Simulation summary

dissociative ionization of gaseous AlH3(C2H4) into AlH2(C2H4) + H⁺ + 2 e⁻ by electron impact / PBE0-D3(BJ)//ωB97X-D3(BJ) (remark: not checked against measurements) / thermochemical threshold at 0 K 16.24 eV
gas-phase dissociative electron attachment e⁻ + NMe2Pr → nPr⁻ + NMe2, parent molecule: N,N-dimethylpropylamine / ωB97M-V//ωB97X-D3(BJ) (remark: not checked against measurements) / thermochemical threshold at 0 K 3.35 eV